First-principles data

NbW in P4/mmm was studied in RPA@r²SCAN, where its energy relative to the Fd-3m ordering equals 18.82 meV/atom.
WTi in P4/mmm was studied in MACE-MPA-0 (machine-learned potential), where its energy relative to the Fd-3m ordering equals 121.9 meV/atom.